We ran PET-MAD-S 1.6 (machine-learned potential) on BaAgF$_{6}$ (space group R$\bar{3}$m) and found that its frequency of the lowest Γ-point optical mode (negative values denote imaginary frequencies) is -61.92 1/cm.
When Sr$_{2}$AuSbO$_{6}$ (space group C2/m) is calculated with DFT-PBEsol, the frequency of the lowest Γ-point optical mode (negative values denote imaginary frequencies) is 96.63 1/cm, the mean electronic dielectric constant ε$_{∞}$ is 4.968 and the n$_{∞}$ (orientational average) is 2.229.
When FrKNaBi (space group P$\bar{3}$m1) is calculated with DFT-PBEsol, the frequency of the lowest Γ-point optical mode (negative values denote imaginary frequencies) is 25.97 1/cm.
When iron distannide (FeSn$_{2}$) (space group Fddd) is calculated with PET-OMat-S (machine-learned potential), the frequency of the lowest Γ-point optical mode (negative values denote imaginary frequencies) is 71.98 1/cm.
When CoRu$_{2}$Sb (space group Fm$\bar{3}$m) is calculated with DFT-HSE06, the frequency of the lowest Γ-point optical mode (negative values denote imaginary frequencies) is 197.6 1/cm.
When Pd3InSn2 (space group P6/mmm) is calculated with MACE-MPA-0 (machine-learned potential), the frequency of the lowest Γ-point optical mode (negative values denote imaginary frequencies) is 42.05 1/cm.
When VNb (space group Pmm2) is calculated with HISS (remark: doubtful: it relaxed to a cell whose proportions differ from the given one's by over 8%), the frequency of the lowest Γ-point optical mode (negative values denote imaginary frequencies) is 59.22 1/cm.
When Hf$_{2}$NbSi$_{2}$Ge (space group Cmmm) is calculated with DFT-HSE06, the frequency of the lowest Γ-point optical mode (negative values denote imaginary frequencies) is 28.91 1/cm.
We ran MEAM (force field) on Ti$_{5}$Ni$_{3}$ (space group P4/mmm) and found that its frequency of the lowest Γ-point optical mode (negative values denote imaginary frequencies) is 86.31 1/cm.
When Cd2Ge3O8 (space group C2/m) is calculated with DFT-PBEsol, the frequency of the lowest Γ-point optical mode (negative values denote imaginary frequencies) is 120.5 1/cm, the mean electronic dielectric constant ε$_{∞}$ is 4.242 and the n$_{∞}$ (orientational average) is 2.060.
We ran DFT-PBEsol on La$_{4}$InGaN$_{2}$ (space group P$\bar{6}$m2) and found that its frequency of the lowest Γ-point optical mode (negative values denote imaginary frequencies) is 23.27 1/cm.
When C$_{26}$H$_{26}$S$_{2}$ (space group P$\bar{1}$) (at 2 GPa) is calculated with rVV10 (remark: doubtful: the cell isn't fully relaxed), the frequency of the lowest Γ-point optical mode (negative values denote imaginary frequencies) is 69.19 1/cm.
We ran MACE-MPA-0 (machine-learned potential) on Ti$_{6}$Co$_{5}$Pd (space group Immm) and found that its frequency of the lowest Γ-point optical mode (negative values denote imaginary frequencies) is 58.28 1/cm.
When MoCo$_{2}$Ni (space group I$\bar{4}$m2) is calculated with SevenNet-l3i5 (machine-learned potential), the frequency of the lowest Γ-point optical mode (negative values denote imaginary frequencies) is 132.6 1/cm.
When Mn$_{2}$FeIr$_{2}$CoGa$_{2}$ (space group P$\bar{4}$m2) is calculated with DFT-r2SCAN (remark: doubtful), the frequency of the lowest Γ-point optical mode (negative values denote imaginary frequencies) is -336.3 1/cm.
When TiMoAl6 (space group C2/m) is calculated with PET-OMat-S (machine-learned potential), the frequency of the lowest Γ-point optical mode (negative values denote imaginary frequencies) is 166.3 1/cm.
When BaPt3B (space group P4mm) is calculated with PET-OMat-S (machine-learned potential), the frequency of the lowest Γ-point optical mode (negative values denote imaginary frequencies) is 76.73 1/cm.
When Ti3Ag (space group Pm-3m) is calculated with MACE-MPA-0 (machine-learned potential), the frequency of the lowest Γ-point optical mode (negative values denote imaginary frequencies) is 135.0 1/cm.
We ran DFT-PBEsol on 6H-ZnS (space group P63mc) and found that its frequency of the lowest Γ-point optical mode (negative values denote imaginary frequencies) is 42.97 1/cm, its mean electronic dielectric constant ε$_{∞}$ is 6.047, its n$_{∞}$ (orientational average) is 2.459 and its birefringence (n$_{e}$ − n$_{o}$) is 0.009. Experiment gives ZnS (phase not stated) an electronic permittivity of 5.2 (optical dielectric constant) and a refractive index of 2.356 (298 K). Experiment gives ZnS (wurtzite, P63mc) a size of the birefringence of 0.02.
We ran SevenNet-0 (machine-learned potential) on In$_{2}$Al$_{7}$ (space group P$\bar{3}$1m) and found that its frequency of the lowest Γ-point optical mode (negative values denote imaginary frequencies) is -65.15 1/cm.
When Sc4FeAl3 (space group P4/mmm) is calculated with PET-OMat-S (machine-learned potential), the frequency of the lowest Γ-point optical mode (negative values denote imaginary frequencies) is 94.67 1/cm.
We ran DFT-PBEsol on Ta5Pb (space group Cmmm) and found that its frequency of the lowest Γ-point optical mode (negative values denote imaginary frequencies) is 62.37 1/cm.
We ran r2SCAN+D3(BJ) on COTe (space group R3m) (+1% uniaxial strain along [11-20]) (remark: doubtful: the differences between the cells may be largely numerical noise or rounding) and found that its frequency of the lowest Γ-point optical mode (negative values denote imaginary frequencies) is 75.59 1/cm.
When ScZn$_{2}$SbO$_{6}$ (space group R3) is calculated with DFT-PBEsol, the frequency of the lowest Γ-point optical mode (negative values denote imaginary frequencies) is 102.4 1/cm, the mean electronic dielectric constant ε$_{∞}$ is 4.652, the n$_{∞}$ (orientational average) is 2.157 and the birefringence (n$_{e}$ − n$_{o}$) is -0.034.